| Crystal | Case | Functional | Remark | Result |
|---|---|---|---|---|
| isolated Os adatom on single-layer MoS₂ | - | transition-state theory on rev-vdW-DF2 with r2SCAN+rVV10's prefactor | the same calculation in r2SCAN+rVV10 missed its lab check on barriers | single-path hopping rate in the most favorable direction at 25 °C 1.7e-11 s⁻¹; single-path hopping rate in the most favorable direction at 100 °C 1.1e-06 s⁻¹; single-path hopping rate in the most favorable direction at 250 °C 0.38 s⁻¹; single-path hopping rate in the most favorable direction at 400 °C 440 s⁻¹ |
| dissociative electron ionisation of an isolated SiH₂(SH) molecule into SiH₂⁺, neutral SH and 2 outgoing electrons | - | PBE0-D3(BJ)//ωB97X-D3(BJ) | not checked against measurements | thermochemical onset at 0 K 12.00 eV |
| β-Si₃N₄(0001) surface with 6.0 NH₂/nm² and 6.0 NH/nm² | reaction N-H* + SiH3(NSi2H6) → N-SiH3* + disilazane (first ligand exchange), surface cell area 1.50 nm² | ωB97M-V//r2SCAN+rVV10 with a CCSD(T) cluster correction | not checked against measurements | adsorption energy of the reactant before it reacts (negative values mean binding) -0.55 eV; reaction energy from separated reactants to separated products -0.19 eV; E_rxn with the gaseous product still adsorbed, relative to the separated reactants -0.62 eV; desorption energy of the volatile product 0.43 eV |
| non-crystalline In–Ga–Zn oxide with [In]:[Ga]:[Zn] = 4:1:1 | O atom (bonded to 2 In and 1 Ga at 1.88 to 2.15 Å), melt-quench model no. 2, without defects | HSE06 on r2SCAN geometries | such values missed their lab check; a learned potential made the glass | ¹⁷O quadrupolar coupling constant C_Q 5.13 MHz |
| clean W(110) | reaction Hf(NO3)4 → HfN4O12* (with its ring open) at a full inhibitor layer of bis(dimethylamino)dimethylsilane (bound by SiMe2(NMe2)2 → SiC4H12N* + C2H6N*; 1.3 per nm²), less one molecule per cell,, 1.48 nm² surface unit cell | r2SCAN+rVV10 | not checked against measurements; a product has no bond to the surface, and might desorb; other bonds change too | reaction energy to the adsorbed products, relative to the separated reactants -19.16 eV |
| chlorinated rutile TiO2(110), with 2.6 terminal Cl and 2.6 bridging Cl per nm² | etch step *TiCl2 + HCl(g) → *TiCl2-Cl + H (on 1 O) (HCl splitting its H-Cl bond), at a site where one Ti atom starts bonded to O at 1.83, O at 1.84, O at 1.96, O at 2.01, Cl at 2.47, Cl at 2.50 Å, 1.15 nm² cell | HSE06-D3(BJ)//r2SCAN+rVV10 | not checked against measurements; a higher saddle may lie on the way; includes the strain of a crowded layer; sensitive to the slab's thickness; the saddle covers only a later part of the step | activation barrier relative to the adsorbed state 1.36 eV; transition-state energy vs. reactants at infinite separation 0.67 eV; highest overall barrier between any state and a later state on the energy profile 1.36 eV |
| the gas-phase dissociative electron attachment e⁻ + AlMe2(NH2) → AlMe2 + NH2⁻ | - | r2SCAN-D4//ωB97X-D3(BJ) | not checked against measurements | thermochemical onset at 0 K 3.90 eV |
| acetylacetonate dissociation into CH₃C(O)CHC(CH₂)O and H on the Al/Sc-terminated (111) surface of Al₃Sc | acac: acetylacetonate | harmonic transition-state theory on r2SCAN+rVV10//rev-vdW-DF2 | the same calculation in rev-vdW-DF2 missed its lab check on barriers | lg(k_fwd/s⁻¹) at 200 °C 5.7; lg(k_fwd/s⁻¹) at 300 °C 6.9; lg(k_fwd/s⁻¹) at 400 °C 7.7; log10 of the reverse rate constant in s⁻¹ at 300 °C, per site at unit coverages 4.8 |
| non-crystalline In–Ga–Zn oxide with [In]:[Ga]:[Zn] = 4:2:3 | O atom (bonded to 1 In, 1 Ga and 1 Zn; 3.17 Å from the defect) at interstitial H (charge +1; as a hydroxyl; nearest metals Zn at 2.5 Å, Zn at 2.7 Å, Zn at 2.8 Å, In at 2.9 Å and Ga at 3.6 Å) | r²SCAN | not checked against measurements; a learned potential made the glass; without the cell's charged background, about 0.2 eV higher per unit of positive charge; with the core hole its sign may differ | O 1s binding energy shift in the initial-state approximation, relative to the O mean in the pristine film 0.02 eV; ΔE_B(O 1s, initial state) with respect to the same site in the defect-free cell 0.06 eV |
| gas-phase dissociative ionization e⁻ + c-C4H3F5 → C4H2F5 (SMILES FC1[CH]C(F)(F)C1(F)F) + H⁺ + 2 e⁻ | parent molecule: 1,1,2,2,3-pentafluorocyclobutane | ωB97M-V//ωB97X-D3(BJ) | - | thermochemical onset at 0 K 17.85 eV |
| low-density a-InGaZnO₄ (ρ = 5.24 g/cm³) | O atom (bonded to 2 In and 2 Zn; 3.32 Å from the defect) at interstitial H (charge +1; as a hydroxyl; nearest metals Zn at 2.5 Å, Zn at 2.5 Å, In at 2.8 Å, In at 2.8 Å and Ga at 2.9 Å) | LAK on r2SCAN geometries | such values missed their lab check; a learned potential made the glass; includes a lasting rearrangement of the glass | ¹⁷O quadrupolar coupling constant C_Q 3.60 MHz |
| an In vacancy near the interface of amorphous Al2O3 on amorphous In3GaZn2O8 | 2.3 Å into the amorphous In3GaZn2O8 from interface 1 | TASK | one site in one model; the glass itself may hold the carrier; the defect moves or rebonds away from this site; the same calculation in HSE06 missed its lab check | trap energy E_T − E_V for the +1/0 transition, with respect to the a-In₃GaZn₂O₈ valence band 0.13 eV |
| H at an interstitial site in amorphous In-Zn oxide (In:Zn = 1:1 at. ratio) | sample-averaged, Fermi level at the conduction band minimum (n-type limit), ½H₂ reference | HSE06 (relaxed in HSE06) | a learned potential made the glass; not checked against measurements | formation energy at the most stable site in charge state +1 -1.35 eV; defect formation energy at the lowest-energy site (q = -1, only the hydride counted for q = -1) 0.81 eV |
| gas-phase dissociative ionization e⁻ + CoCp(OH2) → Co(OH2)⁺ + Cp + 2 e⁻ | - | ωB97M-V//ωB97X-D3(BJ) | not checked against measurements; an electronic state is unsure | thermochemical onset at 0 K 9.42 eV |
| oxygen vacancy (V_O) close to the interface between amorphous ZrO₂ and amorphous Al₂O₃ | interface 2, depth 2.0 Å into a-Al₂O₃, CN(Al) = 3, CN(Zr) = 1 | HSE06 | one site in one model; shallow levels aren't counted; includes a wider rearrangement of the stack; a lower structure may be missing | energetically favored charge state with the Fermi level at the top of the valence band of amorphous ZrO₂ 2 e; most stable charge state when E_F lies at the CBM of a-ZrO₂ 0.00 e |
| surface reaction HCOOH(ads) + O(ads) → HCOO(ads) + OH(ads) on Mo(110) | - | harmonic transition-state theory on rev-vdW-DF2 | this method missed its lab check on barriers | log10 of the site-normalized forward rate constant in s⁻¹ at unit coverages, 200 °C 11.0; log10 of the site-normalized forward rate constant in s⁻¹ at unit coverages, 300 °C 11.3; log10 of the site-normalized forward rate constant in s⁻¹ at unit coverages, 400 °C 11.5; log10 of the reverse rate constant in s⁻¹ at 300 °C, per site at unit coverages 11.0 |
| Sn_B–H_ad complex in free-standing monolayer h-BN | - | dielectric-dependent range-separated hybrid r2SCAN | - | favoured charge state q for E_F in the middle of the gap 0.00 e; most positive stable charge state 1 e; lower limit of the stable charge-state range -1 e |
| non-crystalline In–Ga–Zn oxide with [In]:[Ga]:[Zn] = 3:1:2 | O atom (bonded to 2 In and 1 Zn; to 4 In without the defect; 1.78 Å from the defect) at an O vacancy (charge +2; the missing O was bonded to 3 In and 1 Zn; nearest metals Zn at 1.9 Å, In at 1.9 Å, In at 2.6 Å, In at 2.9 Å and In at 3.0 Å) | r²SCAN | such values missed their lab check; a learned potential made the glass | ¹⁷O quadrupolar coupling constant C_Q -3.21 MHz; asymmetry parameter of the nuclear quadrupole interaction 0.54 |
| V_O near the SiO₂/GaN(1-100) interface | site in the amorphous SiO₂ film, 4.3 Å off interface 2, CN = 2 (Si) | TASK | one site in one model; not converged with the cell's size; the same calculation in HSE06 missed its lab check | ε(+2/0) − E_VBM, GaN 2.01 eV |
| the aqueous cleavage of the Si-N bond of Si(NH2)3-NHCH3 (a cluster model of SiCN) by HF2⁻ | 3 further explicit waters, etchant at 1 mol/L, associative path | LC-ωPBE-D3(BJ)/SMD//B3LYP-D4 | this method missed its lab check; ωB97M-V's Si-N barriers are far below those from measured etch rates | Gibbs free energy barrier at 25 °C (largest rise from the reactants or any preceding minimum) 30.8 kJ/mol; log10 of the reaction rate per bond in 1/s from the Eyring equation at 25 °C with 1 M etchant 7.4 |
| HF₂⁻-mediated cleavage of the Si–O bond of Si(OH)₂-O in cyclic Si(OH)₂O(SiH₂O)₂, a molecular model of strained SiO₂, in water | 3 added explicit waters, c(etchant) = 1 mol/L, along the associative path | ωB97M-V/SMD//B3LYP-D4 | this method missed its lab check | Gibbs free energy barrier at 25 °C (largest rise from the reactants or any preceding minimum) 38.4 kJ/mol; log10 of the reaction rate per bond in 1/s from the Eyring equation at 25 °C with 1 M etchant 6.1; log10 of the bimolecular Eyring rate constant per bond (L mol⁻¹ s⁻¹, 25 °C, dilute limit) 6.1 |
| amorphous SiO₂ slab bearing 4.1 OH per square nanometer of surface | band of the wag of CH2 bonded to C and Si (mixed with the rock of CH3 bonded to C; one mode per cell) at the reacting site after the step O-H* + Si(nPr)(OMe)3 → O-Si(nPr)(OMe)2* + MeOH, 1.5 nm² supercell | r2SCAN+rVV10 | not checked against measurements; one small patch, and a learned potential made the glass; the product may have lower forms | infrared band strength per cell for out-of-plane polarisation 27 km/mol |
| elementary step CHNH* + * → CH* + NH* on Ir(111) | - | optB88-vdW//rev-vdW-DF2 | the same calculation in rev-vdW-DF2 missed its lab check | barrier height from the adsorbed reactant to the transition state 1.47 eV |
| aqueous F⁻ attack on cluster-modeled low-k organosilicate (Si(CH₃)₂(OH)-OSi(OH)₃) with Si-O bond rupture | 1 M etchant, +3 explicit H2O, direct reaction, no adduct formed | r2SCAN-D4/SMD//B3LYP-D4 | this method missed its lab check; a lower path may exist | Gibbs free energy barrier at 25 °C (largest rise from the reactants or any preceding minimum) 105.4 kJ/mol; log10 of the reaction rate per bond in 1/s from the Eyring equation at 25 °C with 1 M etchant -5.7 |